Simulation summary

Crystal  Case  Functional  Remark  Result
abstraction reaction IrF6 + CH3 → IrF5 + CH3F in the gas phase  -  PW6B95-D3(BJ) on a saddle from the learned potential OrbMol-v2  not checked against measurements; DFT didn't confirm this saddle; strong spin-orbit coupling is left out  transition-state electronic energy relative to the separated reactants (triplet path) -49.4 kJ/mol
insertion channel of the gas-phase SiF2 + ZrCl4 reaction leading to Zr(SiClF2)Cl3  -  PW6B95-D3(BJ) on a saddle from the learned potential OrbMol-v2  not checked against measurements; DFT didn't confirm this saddle  transition-state electronic energy relative to the separated reactants (singlet path, step 2 of 2) -36.8 kJ/mol
the gas-phase ligand exchange Cu(acac)2 + AlCl3 → Cu(acac)Cl + Al(acac)Cl2  acac: acetylacetonate  r2SCAN-D4 on a saddle from the learned potential OrbMol-v2  not checked against measurements; DFT didn't confirm this saddle  transition-state electronic energy relative to the separated reactants (doublet path) -110.8 kJ/mol
MoO2I2 + NH3 → Mo(NH2O)(OH)I2 (addition, gas phase)  -  ωB97M-V on a saddle from the learned potential OrbMol-v2  not checked against measurements; DFT didn't confirm this saddle  transition-state electronic energy relative to the separated reactants (singlet path) 348.1 kJ/mol
gas-phase ligand exchange Ru(dmpd)2 + AlH3 → RuH(dmpd) + AlH2(dmpd)  dmpd: 2,4-dimethylpentadienyl  r2SCAN-D4 on a saddle from the learned potential OrbMol-v2  not checked against measurements; DFT didn't confirm this saddle  transition-state electronic energy relative to the separated reactants (singlet path, step 2 of 2) -80.7 kJ/mol
vapor-phase abstraction reaction of SiH3N(CH3)2 with chlorine atoms producing SiH2N(CH3)2 and HCl  -  PBE0-D3(BJ) on a saddle from the learned potential OrbMol-v2  not checked against measurements; DFT didn't confirm this saddle  transition-state electronic energy relative to the separated reactants (doublet path) -9.5 kJ/mol
gas-phase oxygen transfer Ru(C2H5)Cp(CO) + N2O → RuO(C2H5)Cp(CO) + N2  -  PBE0-D3(BJ) on a saddle from the learned potential OrbMol-v2  not checked against measurements; DFT didn't confirm this saddle  transition-state electronic energy relative to the separated reactants (triplet path, step 2 of 2) 114.0 kJ/mol
TiI4 + Al(CH3)3 → Ti(CH3)I3 + Al(CH3)2I (gas-phase ligand exchange)  -  r2SCAN-D4 on a saddle from the learned potential OrbMol-v2  not checked against measurements; DFT didn't confirm this saddle  transition-state electronic energy relative to the separated reactants (singlet path, step 2 of 2) -25.3 kJ/mol
SnCl4 + AlI3 → SnCl3I + AlClI2 (gas-phase ligand exchange)  -  PW6B95-D3(BJ) on a saddle from the learned potential OrbMol-v2  not checked against measurements; DFT didn't confirm this saddle  transition-state electronic energy relative to the separated reactants (singlet path) -45.3 kJ/mol
the gas-phase addition RuO4 + NH3 → RuO3(NH2)(OH)  -  r2SCAN-D4 on a saddle from the learned potential OrbMol-v2  not checked against measurements; DFT didn't confirm this saddle  transition-state electronic energy relative to the separated reactants (singlet path) 118.6 kJ/mol
gas-phase reaction Si(CH3)3(N(CH3)2) + HOSiH2OSiH2OH → Si(CH3)3(OSiH2OSiH2OH) + HN(CH3)2  path: proton relay through the neighboring OH; second reactant: a molecular model of a pair of neighbouring silanols; surface modeled: silica  ωB97M-V on a saddle from the learned potential OrbMol-v2  not checked against measurements; DFT didn't confirm this saddle; the direct proton transfer may be lower  transition-state electronic energy relative to the separated reactants (singlet path) 21.0 kJ/mol
gas-phase oxidative addition RhCp + CH4 → RhH(CH3)Cp  -  PW6B95-D3(BJ) on a saddle from the learned potential OrbMol-v2  not checked against measurements; DFT didn't confirm this saddle  transition-state electronic energy relative to the separated reactants (triplet path, step 1 of 2) 246.0 kJ/mol
vapor-phase conversion of PtCl2(CO)2 into Pt(C2H5)Cl2I(CO)2 via CH3CH2I oxidative addition  -  r2SCAN-D4 on a saddle from the learned potential OrbMol-v2  not checked against measurements; DFT didn't confirm this saddle; backside and radical paths weren't searched  transition-state electronic energy relative to the separated reactants (singlet path) 202.9 kJ/mol
abstraction reaction Al(CH3)2Cl + SiH3 → Al(CH3)2 + SiH3Cl in the gas phase  -  ωB97M-V on a saddle from the learned potential OrbMol-v2  not checked against measurements; DFT didn't confirm this saddle  transition-state electronic energy relative to the separated reactants (doublet path) 41.5 kJ/mol
the gas-phase insertion TiF4 + SiF2 → Ti(SiF3)F3  -  r2SCAN-D4 on a saddle from the learned potential OrbMol-v2  not checked against measurements; DFT didn't confirm this saddle  transition-state electronic energy relative to the separated reactants (singlet path) -4.9 kJ/mol
bimolecular gas-phase O-transfer step from Ru(C6H6) + N2O to RuO(C6H6) + N2  -  ωB97M-V on a saddle from the learned potential OrbMol-v2  not checked against measurements; DFT didn't confirm this saddle  transition-state electronic energy relative to the separated reactants (triplet path, step 1 of 2) -3.2 kJ/mol